compound  case  functional  remark  activation energy relative to the separately adsorbed reactants [eV]
reaction Cu(acac)* + H* → Cu* + Hacac* on Al/Cu-terminated η2-CuAl(001) (axes b < c < a)  Hacac: acetylacetone (enol), acac: acetylacetonate  optB88-vdW//rev-vdW-DF2  the same calculation in rev-vdW-DF2 missed its lab check; the saddle is only one stage's, and another may be higher; DFT didn't follow the whole path  1.76
Langmuir–Hinshelwood step Al(CH₃CH(CH₂)CH₃)2* + Ti(CH₃)Cl₃* → Al(CH₃CH(CH₂)CH₃)2Cl* + Ti(CH₃)Cl₂* on the Al-terminated Al₃Ti(110) slab  -  rev-vdW-DF2  this method missed its lab check; only an estimate, as no saddle converged  0.51
cyclo[CH(O)CH₂CH₂CHCHCH₂CH₂CH]_ad + O_ad → cyclo[CCH(O)CH₂CH₂CHCHCH₂CH₂]_ad + OH_ad on the (100) surface of Rh  -  RPBE//rev-vdW-DF2  -  0.83
reaction SiCl* + H* → HCl* + Si* on Si/Ti-terminated Ti5Si3(0001)  -  RPBE//rev-vdW-DF2  the program warned about an electronic state; only an estimate, as no saddle converged  2.15
RuF₅* + H* → RuF₄* + HF* on Al-terminated RuAl(100) with a H precoverage of 14.9 per nm²  A = 1.07 nm²  optB88-vdW//rev-vdW-DF2  the same calculation in rev-vdW-DF2 missed its lab check on clean surfaces' barriers; the layer rearranges into a higher form than its reference, and a lower one may exist; only an estimate, as no saddle converged  2.71
cyclo[C(CH₂CH₃)(O)CHCHCHCH]_ad + O_ad → cyclo[C(CH₂CH₃)(O)CHCCHCH]_ad + OH_ad on the (100) surface of Ir  -  r²SCAN+rVV10//rev-vdW-DF2  the same calculation in rev-vdW-DF2 missed its lab check; the barrier may be too low, as DFT didn't follow the whole path  1.38
Cl transfer from adsorbed CpZrCl3 to adsorbed AlH₂, giving CpZrCl2* + AlH₂Cl*, on Al-terminated D0₂₃ ZrAl₃(110)  -  optB88-vdW//rev-vdW-DF2  the same calculation in rev-vdW-DF2 missed its lab check; the barrier may be too low, as DFT didn't follow the whole path  0.26
elementary step Si₂H₆* + I* → SiH₃SiH₂* + HI* on TiSi(210) with Si termination (b < c < a setting)  -  RPBE//rev-vdW-DF2  an adsorbate has partly split; only an estimate, as no saddle converged  1.33
reaction CoCp2* + O* → Co(Cp)* + cyclo[CH(O)CHCHCHCH]* on Co(0001)  -  rev-vdW-DF2  this method missed its lab check; only an estimate, as no saddle converged  1.18
reaction HfI₄* + SiH₃* → HfI₃* + SiH₃I* on Si-terminated HfSi(210) (axes b < c < a)  -  RPBE//rev-vdW-DF2  -  0.68
the reaction Hf(CH3O)(MeCp)2N* + H* → Hf(MeCp)2N* + CH3OH* on Hf/N-terminated HfN(100)  -  RPBE//rev-vdW-DF2  a much lower path may exist  3.21
step in which adsorbed Al(CH₃)₂Cl and adsorbed NiCl₂ react to give adsorbed Al(CH₃)₂Cl₂ and adsorbed NiCl on Al-terminated Ni₂Al₃(10-11)  -  RPBE//rev-vdW-DF2  a lower path, on which other bonds change too, may exist  1.05
Si₂H₆* + Br* → SiH₃SiH₂* + HBr* on Si-terminated Mo₃Si(110) with a Br precoverage of 7.4 per nm²  A = 1.35 nm²  rev-vdW-DF2  this method missed its lab check on clean surfaces' barriers; the layer rearranges into a higher form than its reference, and a lower one may exist; the barrier may be too low, as DFT didn't follow the whole path  1.35
the reaction CH2CHCO* + O* → CHCHCO* + OH* on Ni(111)  -  r²SCAN+rVV10//rev-vdW-DF2  the same calculation in rev-vdW-DF2 missed its lab check  1.20
reaction Al(N(CH₃)₂)2* + CuCl* → Al(N(CH₃)₂)2Cl* + Cu* on Al/Cu-terminated θ-CuAl₂(101)  -  optB88-vdW//rev-vdW-DF2  the same calculation in rev-vdW-DF2 missed its lab check  0.07
NH₃* + O* -> NH₂* + OH* on Si/Ti-terminated C54 TiSi₂ (131) (lattice parameters a < b < c)  -  rev-vdW-DF2  this method missed its lab check  1.24
cyclo[C(CO)CHCHCHCH]_ad + O_ad → cyclo[C(CO)CCHCHCH]_ad + OH_ad on the (111) surface of Pt  -  optB88-vdW//rev-vdW-DF2  the same calculation in rev-vdW-DF2 missed its lab check  1.51